Simulation summary

Crystal, Space group, Case, Functional, Remark, Result, measured
tetragonal LiNaCs₄Sb₂Cl₁₂, "I4/mmm, no. 139", -1% uniaxial strain along [001], PET-OMat-S+D3(BJ) (machine-learned potential), -, "energy relative to the unstrained cell 0.475 meV/atom; uniaxial stress, positive in tension -0.505 GPa", -
monoclinic Al₃GaIn₂N₆, "Cm, no. 8", -, SevenNet-0 (machine-learned potential), -, shear modulus (Hill average) 84.19 GPa; Young's modulus (Hill average) 216.8 GPa, -
trigonal BiCuO₂, "P3m1, no. 156", -, DFT-PBE, -, electron effective mass 0.52 m_e, -
orthorhombic GaIn₃P₄, "Pmm2, no. 25", +1.5% biaxial strain in the (001) plane, PBE+D3(BJ), -, hole mass (harmonic mean over directions) 0.150 m_e, -
tetragonal Al₃Ga₃Cu₂, "P4̄m2, no. 115", at 20 GPa, PET-OMat-S (machine-learned potential), -, volume 13.0 Å³/atom, -
hexagonal MnTe, "P6₃/mmc, no. 194", at 2 GPa, HSEsol, -, largest spin moment on one atom 4.236 μB, "MnTe (NiAs type, P63/mmc) at ambient pressure: ordered moment = 5 μB (for Mn)"
orthorhombic SnTiBa₂O₆, "Amm2, no. 38", -, GLLB-SC, -, electron effective mass 0.45 m_e, -
monoclinic Al₃Y₂BN₆, "Cm, no. 8", -, DFT-r2SCAN, doubtful, hole mass (harmonic mean over directions) 3.379 m_e, -